Simulation summary

Q: What does MACE-MPA-0 (machine-learned potential) give for rock-salt CdTe (space group Fm-3m)?
A: The polycrystalline longitudinal sound velocity is 3.180 km s⁻¹, the isotropic aggregate V_S is 1.662 km s⁻¹ and the Debye characteristic temperature from elastic data is 180.2 K.
As measured, CdTe (F-43m) has a longitudinal speed of sound of 3.08 km/s. As measured, CdTe (cubic, F-43m) has a Debye temperature of 162 K (300 K). As measured, CdTe (zincblende, F-43m) has a transverse speed of sound of 1.7 km/s (300 K).

Task: estimate the DFT-PBEsol result for CoCu3 (space group P-6m2).
Answer: polycrystalline longitudinal sound velocity 5.354 km s⁻¹, isotropic aggregate V_S 2.648 km s⁻¹ and Debye characteristic temperature from elastic data 396.9 K

Q: What does DFT-PBEsol give for RhAg2F8 (space group C2/m)?
A: The polycrystalline longitudinal sound velocity is 3.153 km s⁻¹, the isotropic aggregate V_S is 1.441 km s⁻¹ and the Debye characteristic temperature from elastic data is 199.6 K.

Q: What does DFT (LDA) give for GaBSi4P2 (space group I-4)?
A: The polycrystalline longitudinal sound velocity is 8.065 km s⁻¹, the isotropic aggregate V_S is 4.877 km s⁻¹ and the Debye characteristic temperature from elastic data is 621.6 K.

Task: estimate the DFT-PBEsol result for Ba3Sr3Mg3Zn2HgN3 (space group Pmmm).
Answer: polycrystalline longitudinal sound velocity 3.920 km s⁻¹, isotropic aggregate V_S 2.252 km s⁻¹ and Debye characteristic temperature from elastic data 254.4 K

Q: What does DFT-PBEsol give for RhCo2Pt (space group I-4m2)?
A: The polycrystalline longitudinal sound velocity is 5.211 km s⁻¹, the isotropic aggregate V_S is 2.779 km s⁻¹ and the Debye characteristic temperature from elastic data is 397.4 K.

Task: estimate the DFT-PBEsol result for Be2GeSiAs2P2 (space group P1).
Answer: polycrystalline longitudinal sound velocity 6.642 km s⁻¹, isotropic aggregate V_S 4.005 km s⁻¹ and Debye characteristic temperature from elastic data 502.3 K

Task: estimate the DFT-r2SCAN result for Ge7C (space group P-43m).
Answer: polycrystalline longitudinal sound velocity 5.484 km s⁻¹, isotropic aggregate V_S 3.299 km s⁻¹ and Debye characteristic temperature from elastic data 401.6 K

Q: What does PET-OMAD-S+D3(BJ) (machine-learned potential) give for AlIn5Sb6 (space group P31m)?
A: The polycrystalline longitudinal sound velocity is 3.590 km s⁻¹, the isotropic aggregate V_S is 1.845 km s⁻¹ and the Debye characteristic temperature from elastic data is 193.1 K.

Task: estimate the DFT-PBEsol result for Ga4Ge2SeS (space group I-4).
Answer: polycrystalline longitudinal sound velocity 4.658 km s⁻¹, isotropic aggregate V_S 2.595 km s⁻¹ and Debye characteristic temperature from elastic data 302.4 K

Q: What does DFT-r2SCAN give for antiperovskite Sr3NBi?
A: The polycrystalline longitudinal sound velocity is 4.240 km s⁻¹, the isotropic aggregate V_S is 2.671 km s⁻¹ and the Debye characteristic temperature from elastic data is 286.1 K.

Q: What does DFT-PBEsol give for Lu3ScC3 (space group Cc)?
A: The polycrystalline longitudinal sound velocity is 4.264 km s⁻¹, the isotropic aggregate V_S is 2.324 km s⁻¹ and the Debye characteristic temperature from elastic data is 315.4 K.